Task: estimate the PBE result for KNaTaNbO6 in Pmmm, no. 47.
Answer: average distance from K to its 12 nearest neighbors 2.838 Å